Calculated properties

Q: What does DFT-r2SCAN give for a Zn atom (bonded to 4 O; 3.51 Å from the defect) at an O vacancy holding two H (charge 0; as two H on metals; the missing O was bonded to 2 In and 1 Ga; nearest metals Ga at 1.8 Å, In at 2.3 Å, Zn at 2.8 Å, In at 2.9 Å and Zn at 3.5 Å) in amorphous InGaZnO4 quenched at 270 K/ps (remark: not checked against measurements; a learned potential made the glass; includes a lasting rearrangement of the glass; with the core hole its sign may differ)?
A: The Zn 1s BE shift (initial state only) vs. mean Zn BE of the defect-free film is -0.35 eV and the Zn 1s BE shift (initial state only, same atom, defective minus pristine) is -0.16 eV.